crystal & symmetry & case & theory & remark & result \\
\hline
an isolated pair of neutral F and W atoms & - & lowest electronic state found, spin-unrestricted & scalar-relativistic r2SCAN & - & ⟨S²⟩(R = 0.5 Å) 0.75; ⟨S²⟩(R = 0.6 Å) 0.75; ⟨S²⟩(R = 0.7 Å) 0.75; ⟨S²⟩(R = 0.8 Å) 0.75; ⟨S²⟩(R = 0.9 Å) 0.76; ⟨S²⟩(R = 1 Å) 0.76 \\
gas-phase reaction Si(NEtMe)4 → SiH(NEtMe)3 + MeN=CHMe & - & - & ωB97M-V//PBE0-D3(BJ) & not checked against measurements & single-step barrier height in enthalpy at 298 K 319.8 kJ mol⁻¹; Gibbs free energy of activation at 298 K and 1 bar (one step) 323 kJ mol⁻¹; Gibbs free energy of activation at 500 K and 1 bar (one step) 324 kJ mol⁻¹; Gibbs free energy of activation at 700 K and 1 bar (one step) 325 kJ mol⁻¹ \\
amorphous In-Zn oxide (In:Zn = 5:1) & - & In atom (with a share of the trapped electrons; neighbours O at 2.16, 2.19 and 2.25 Å; nearest metal In at 3.01 Å; 1.9 Å from the defect) at an O vacancy (charge 0; the missing O was bonded to 3 In; nearest metals In at 1.9 Å, In at 2.5 Å, In at 2.5 Å, In at 3.1 Å and In at 3.3 Å) & LAK ΔSCF on r2SCAN geometries & not checked against measurements; a learned potential made the glass; it may ionize in a larger cell & In 3d binding energy relative to the average for indium in the defect-free film -0.34 eV \\
the gas-phase dissociation SiH3(NEt2) → SiH2(NEt2) + H & - & - & CCSD(T)//ωB97X-D3(BJ) & not checked against measurements & 0 K bond dissociation energy 3.78 eV \\
monoclinic InAl7N8 & Cm, no. 8 & chromium replacing aluminum (Cr_Al), an ordered alloy, on the 4b site with 4 N neighbours at a mean 1.89 Å & DFT (r2SCAN) & - & local magnetic moment on the Cr atom in charge state +1, within its PAW sphere 1.83 μ_B; local magnetic moment on the Cr atom in charge state 0, within its PAW sphere 2.53 μ_B; local magnetic moment on the Cr atom in charge state -1, within its PAW sphere 3.05 μ_B \\
aqueous reaction SiF3-OSi(NH2)3 + H3O⁺ (acid hydrolysis of the Si-O bond, silicon oxynitride cluster model) & - & 3 further explicit waters, etchant at 1 mol/L, associative path & B3LYP-D4/C-PCM & this method missed its lab check & ΔG at 25 °C from the lower to the upper of the two points defining the ωB97M-V barrier 39.4 kJ mol⁻¹ \\
a-InGaZnO4 (low density, 5.53 g/cc) & - & O atom (bonded to 2 Ga and 2 Zn at 1.91 to 2.16 Å), defect-free, quenched sample 4 & HSE06 on r2SCAN geometries & such values missed their lab check; a learned potential made the glass & ¹⁷O C_Q 3.79 MHz \\
free-standing (110) slab of nonpolar orthorhombic (Pbcn) ZrO2 with 2 cation layers & - & indexed on a 5.0 × 5.6 × 5.2 Å cell, bare, held to its symmetry & r2SCAN+rVV10 & not checked against measurements; the Pbcn crystal isn't quite a minimum; keeps its phase only while its symmetry is held & vertical distance from cation layer 1 to cation layer 2, counted from the surface and averaged over the upper and lower faces 3.724 Å \\